LaAlO₃(101̄4) (rhombohedral perovskite type)–Ni(001) interface; r2SCAN+rVV10 (remark: this method failed a lab check: a work of adhesion's change between two substrates); interfacial work of separation: 1.61 J/m2; metal–substrate work of adhesion W_a (not exceeding 2σ_metal): 1.61 J/m2; contact angle θ: 117 degrees
rhombohedral B₆P(011̄2) with a fcc Rh(110) overlayer; r2SCAN+rVV10 with HSE06 band edges (remark: this method failed a lab check: a barrier's change between two metals on one substrate); electron Schottky barrier: 1.52 eV; hole Schottky barrier: 1.69 eV
tetragonal HfSiS(001) on a hexagonal CdSe(101̄0) substrate; r2SCAN+rVV10; minimum interfacial distance: 2.95 Å; potential step due to the interface dipole: -0.137 eV
face-centered cubic Ag(100) on a rhombohedral NaYS₂(101̄4) substrate; r2SCAN+rVV10 (remark: this method failed a lab check: work of separation); interfacial work of separation: 0.757 J/m2
bcc Na(111) on a γ′-Cu₃Al(100) substrate; r2SCAN+rVV10; interfacial work of separation: 1.24 J/m2; minimum interfacial distance: 2.64 Å; work function difference (Na minus Cu₃Al): -2.28 eV
B2 HoRh(110) on a cubic RuSi(110) substrate; r2SCAN+rVV10; minimum interfacial distance: 2.26 Å; potential step due to the interface dipole: -1.47 eV
rhombohedral BaTiO₃(112̄0) on a hexagonal CaP(101̄0) substrate; r2SCAN+rVV10; interfacial work of separation: 1.21 J/m2; minimum interfacial distance: 1.67 Å; potential step due to the interface dipole: 1.15 eV
WC-type MoP(101̄0) on a wurtz-stannite Cu₂MgSiS₄(110) substrate; r2SCAN+rVV10; minimum interfacial distance: 2.25 Å; potential step due to the interface dipole: 0.767 eV